crystal, space group, case, functional, remark, result
β-Si3N4(0001) with 6.0 NH2 and 6.0 NH per nm², -, "reaction N-H* + FeCp2 → N-Fe(C5H5)* + CpH (first ligand exchange), 1.50 nm² cell", HSE06-D3(BJ)//r2SCAN+rVV10, not checked against measurements, "E_ads before reaction (negative = bound) -0.57 eV; overall reaction energy, from separated reactants to separated products 0.96 eV; energy of the separated products relative to the separated reactants, at the best site found 0.46 eV"
amorphous Ga-Zn oxide (Ga:Zn = 5:1), -, "Ga atom (neighbours O at 1.81, 1.82, 1.87 and 1.88 Å; nearest metal Ga at 3.10 Å; 4.89 Å from the defect) at an O vacancy holding one H (charge 0; as H on metal; the missing O was bonded to 2 Ga and 2 Zn; nearest metals Zn at 1.8 Å, Ga at 1.9 Å, Ga at 2.0 Å, Zn at 2.2 Å and Ga at 3.3 Å)", LAK on r2SCAN geometries, not checked against measurements; a learned potential made the glass; it may ionize in a larger cell; the isotropic part lacks core polarization; this form is never the stable one in HSE06, ⁶⁹Ga Fermi-contact hyperfine constant 158 MHz; smallest-magnitude principal component of the ⁶⁹Ga HFC tensor 154 MHz; principal ⁶⁹Ga HFCC (middle in magnitude) 154 MHz; principal value of A(⁶⁹Ga) with the largest magnitude 167 MHz
monoclinic HfO2, -, "Sr at the Hf position adjacent to a missing O atom, charge -1, spin 1/2, on the O site with 3 Hf at a mean 2.08 Å, about C1 symmetry, nucleus: O with 3 Hf at 2.05 to 2.16 Å, 3.72 Å from the atom with the most spin", DD-PBE0 on HSE06 geometries, -, ¹⁷O A_iso -9.91 MHz; anisotropic ¹⁷O hyperfine coupling constant b (A∥ = a + 2b) -1.59 MHz; C_Q(¹⁷O) 1.51 MHz; ∫(ρ↑ − ρ↓) dV over the atom's Voronoi cell 0.041 electrons
"*HCOOH → *CHOH + *O on CH2CHCH2*-precovered Ir(211), 1.8 CH2CHCH2* nm⁻²", -, slab cell with a surface area of 1.09 nm², rev-vdW-DF2, -, O-C bond length in the transition state (breaking bond) 1.95 Å; magnitude of the TS imaginary frequency with the slab atoms held fixed 346 1/cm; net Bader charge of the adsorbate at the transition state -0.63 e; ZPVE correction to the forward barrier height -0.03 eV
bixbyite In2O3, -, "Sn at the In position adjacent to a missing In atom, In sites: CN = 6 to O, d_avg = 2.18 Å, and CN = 6 to O, d_avg = 2.19 Å, M = 1 μB (q = -1), 0 μB (q = -2), metastable at q = -2", r2SCAN, one charge is never the lowest (negative U); such values missed their lab check, "ΔE_rel at q = -1, initial geometry q = -2 0.48 eV; Huang–Rhys factor S for relaxation in charge state -1 from the geometry of charge state -2 12; effective harmonic phonon energy of the q = -1 potential energy curve in the -1/-2 configuration coordinate diagram 28 meV; ΔE_rel at q = -2, initial geometry q = -1 0.68 eV; Huang–Rhys factor S for relaxation in charge state -2 from the geometry of charge state -1 16; effective harmonic phonon energy of the q = -2 potential energy curve in the -1/-2 configuration coordinate diagram 36 meV"
"substitutionally Zr-doped MgZnO2 (Pmc21), Zr_Mg on 3.12% of the Mg sites, 6.6×10²⁰ cm⁻³", -, "chemically ordered alloy, periodic neutral impurities, r2SCAN lattice of the undoped host, spin-orbit coupling neglected", TASK on r2SCAN geometries, not checked against measurements, number of delocalised electrons contributed per dopant 2
(101) surface of α-cristobalite SiO2 with a single-silanol density of 4.9 nm⁻², -, "C atom (in C4H10O2Sb; bonded to 2 H, O and C; C-O 1.44 Å, C-C 1.51 Å) of the adsorbed product of the step O-H* + Sb(OEt)3 → O-Sb(OEt)2* + EtOH, at a coverage of 0.61/nm²", r2SCAN+rVV10, the product may have lower forms, d_C-H 1.10 Å; perpendicular height above the outermost heavy atom of the adsorbate-free substrate 2.1 Å
TiSi, Pnma, "Ni migration by the interstitial mechanism, axes b < c < a", RPBE on r2SCAN geometries, not checked against measurements, "migration energy along [010] 1.95 eV; 3D migration barrier 2.12 eV; transition-state solution energy of Ni, highest saddle, vs. elemental bulk Ni 3.32 eV"
interstitial O defect in the near-interface region of an amorphous HfO2/monolayer MoS2 stack, -, "5.5 Å into the amorphous HfO2 from interface 1, bonded to 1 Hf + 1 O at charge +1, bonded to 3 Hf at charge -2, Fermi level at the VBM of monolayer MoS2, against O2 molecules", HSE06+D3(BJ), one site in one model; includes a wider rearrangement of the stack; the defect moves or rebonds away from this site; its depth differs with its charge; not checked against measurements, E_f (q = -1) 2.23 eV; E_f (q = -2) 3.16 eV
bare GaAs(111)A(2×2) slab, -, "reaction Si2H6(g) → SiH3* + SiH3* (dissociative adsorption; SiH3 goes to the Ga atom and SiH3 to the As atom) at two bonded surface atoms (bare Ga and bare As), in-plane supercell area 1.66 nm²", r2SCAN+rVV10, -, d(Si–Ga) at the TS (bond formed) 2.71 Å; d(Si–As) at the TS (bond formed) 2.42 Å; transition-state interatomic distance of the Si–Si bond broken in the reaction 2.84 Å; lower bound on the magnitude of the imaginary frequency at the transition state 140 1/cm
the aqueous cleavage of the Si-Si bond of Si(OH)3-SiH2F (a cluster model of silicon) by HF2⁻, -, "3 further explicit waters, etchant at 1 mol/L, associative path", r2SCAN-D4/SMD//B3LYP-D4, this method missed its lab check; the change with temperature is unreliable, common logarithm of the transition-state theory (TST) rate per bond per second in 1 molar etchant at 80 °C 3.2
aqueous cleavage of the Si-N bond of Si(OPO(OH)2)(OH)2-NHSiH3 (a cluster model of nitride in phosphoric acid) by HF with HCl, -, "with 3 extra water molecules treated explicitly, 1 mol L⁻¹ preassembled etchant, via an associative pathway", ωB97M-V/SMD//B3LYP-D4, this method missed its lab check, "G_rel of the reactant complex (RC) at 25 °C, with the infinitely separated reactants set to zero -18.1 kJ/mol; G_rel of the Si–F bond-forming, H-transfer transition state TS1 (25 °C, zero at separated reactants) -8.6 kJ/mol; Gibbs free energy of the intermediate (adduct) relative to the separated reactants at 25 °C -59.8 kJ/mol; ΔG‡(TS2) with respect to the separated reactants for Si–N bond scission at 25 °C -40.6 kJ/mol; Gibbs energy ΔG of the post-reactive complex relative to the reactants at infinite separation (25 °C) -85.5 kJ/mol"
"Si(100)-(2×1), with one F on each dimer atom", -, "etch step (*Si)CF3 → *SiF + CF2(g) (CF2 leaving; once the site has reacted with 2 F2; C in place of the reacting Si atom), 1.18 nm² cell", RPBE//r2SCAN+rVV10, r2SCAN+rVV10 missed its lab check on barriers; a lower path may exist; other bonds change too; the saddle covers only part of the step, energy barrier measured from an intermediate state 1.26 eV
zircon (ZrSiO4), -, "Ni interstitial, in the energetically most favorable arrangement on its migration route", PBEsol, not checked against measurements, "relaxation volume in charge state +2 with the Fermi level at the valence band maximum 6.8 Å3; charge-state +2 relaxation volume, Fermi level pinned to the conduction band edge 15.1 Å3"
amorphous In-Zn-O with In:Zn = 1:3, -, "Zn atom (neighbours O at 1.93, 1.94 and 2.00 Å; H at 1.61 Å; nearest metal Zn at 2.51 Å; 1.61 Å from the defect) at an O vacancy holding one H (charge 0; as H on metal; the missing O was bonded to 1 In and 3 Zn; nearest metals Zn at 1.6 Å, In at 2.1 Å, Zn at 2.1 Å, Zn at 2.1 Å and Zn at 3.1 Å)", r2SCAN, a learned potential made the glass; it may ionize in a larger cell; this form is never the stable one in HSE06, integrated s spin density within the atom's PAW sphere 0.004 electrons; p-electron spin moment of the atom within its PAW sphere 0.007 electrons; d contribution to the atomic spin moment inside the PAW sphere 0.011 electrons
MgZnO2 (Pmc2₁) with 12.5% W substitution for Mg (2.6×10²¹ cm⁻³), -, "chemically ordered alloy, periodic neutral impurities, r2SCAN lattice of the undoped host, spin-orbit coupling neglected", r2SCAN, not checked against measurements; the host is distorted throughout the cell, theoretical mean energy of the second-lowest majority-spin in-gap impurity band relative to the VBM 2.43 eV; theoretical bottom of the second-lowest majority-spin impurity band in the gap above the valence band edge 2.32 eV; theoretical E_top − E_VBM of the second-lowest majority-spin impurity band in the gap 2.59 eV; filling of the second-lowest majority-spin dopant-induced band in the gap 100 %; W weight of the second-lowest majority-spin in-gap impurity band 68 %; percentage of the second-lowest-energy majority-spin dopant-induced gap band residing on atoms next to tungsten 20 %
H3PO4-aided aqueous reaction of water with the SiGe model cluster Ge(OH)3-SiH3 that breaks the Ge–Si bond, -, "direct reaction in 1 M etchant without forming an adduct, 3 extra explicit solvent waters", r2SCAN-D4/SMD//B3LYP-D4, this method missed its lab check, "G_rel of the reactant complex (RC) at 25 °C, with the infinitely separated reactants set to zero 10.2 kJ/mol; Gibbs energy of activation Δ‡G with respect to the separate reactants (Ge-O forms as Ge-Si breaks, transfer of 3 H, T = 25 °C) 170.1 kJ/mol; Gibbs energy ΔG of the post-reactive complex relative to the reactants at infinite separation (25 °C) -5.8 kJ/mol"
amorphous indium gallium zinc oxide with an atomic ratio of In:Ga:Zn = 3:1:1, -, "Zn atom (bonded to 4 O; 2.29 Å from the defect) at an O vacancy (charge 0; the missing O was bonded to 2 In and 2 Zn; nearest metals Zn at 1.5 Å, In at 1.9 Å, In at 2.3 Å, Zn at 2.3 Å and Zn at 3.5 Å)", LAK on r2SCAN geometries, such values missed their lab check; a learned potential made the glass; it may ionize in a larger cell, nuclear quadrupole coupling constant C_Q of ⁶⁷Zn 26.6 MHz
a single Ti adatom on bare TaC(100), -, -, rev-vdW-DF2, the same calculation in r2SCAN+rVV10 missed its lab check on barriers; functionals disagree on its spin, E_a for hopping along the fast-diffusion direction 0.153 eV
AlN(0001):H, -, "reaction H2O(g) + H* → OH* + H2(g) (exchange with a surface group; the molecule's H atom bonds to the surface group's H atom, and the rest of the molecule stays on the surface) at a surface Al atom, 75% H coverage of the top-layer atoms, lateral cell area 1.00 nm²", r2SCAN+rVV10, not checked against measurements; a higher saddle may lie on the way; the saddle covers only a later part of the step; the saddle may be that of another motion, energy barrier measured from the adsorbed state 0.46 eV; energy of the transition state above the separated reactants -1.75 eV
monoclinic ZrO2, -, "Al at the Zr position adjacent to a H interstitial, charge -1, spin 1/2, about C1 symmetry, nucleus: Al with 6 O at 1.88 to 2.10 Å, part of the defect, 4.25 Å from the atom with the most spin", HSE06, this charge is never the stable one; the isotropic part lacks core polarization, principal ²⁷Al hyperfine coupling of smallest magnitude 0.16 MHz; principal ²⁷Al hyperfine coupling of second-largest magnitude 0.23 MHz; largest-magnitude principal value of the ²⁷Al hyperfine tensor 0.58 MHz
interstitial Si near the interface of Si4O5N2 on Si(001), -, "in a-Si4O5N2, 0.3 Å from interface 1, nearest neighbours 1 N + 3 Si (q = +2) and 1 O + 2 Si (q = -2)", HSE06, one site in one model; one charge is only metastable; includes a wider rearrangement of the stack; the defect moves or rebonds away from this site; a charge may be bound only by the small cell; this method missed its lab check, "energy of the -1/-2 charge transition level above the valence-band maximum of silicon 1.63 eV; trap level depth E_c − E_t for the -1/-2 transition, relative to E_c of silicon -0.50 eV; -1/-2 CTL referenced to the VBM of amorphous Si4O5N2 4.11 eV; thermodynamic transition level (-1/-2), energy below the conduction band minimum of amorphous Si4O5N2 1.89 eV"
the gas-phase dissociative ionization e⁻ + SiCl3(NHtBu) → SiCl3 + NHtBu⁺ (rearranged) + 2 e⁻, -, -, CCSD(T)//ωB97X-D3(BJ), not checked against measurements, minimum energy thermochemically required for the reaction at 0 K 9.59 eV
monoclinic (P21/c) Hf0.25Zr0.75O2 with Sc on 12.5% of the cation sites and compensating vacancies on 3.12% of the O sites, -, "stress-free, one quasi-random Zr21Hf7Sc4O62 cell", r2SCAN+rVV10, not checked against measurements, mean electronic dielectric constant 4.70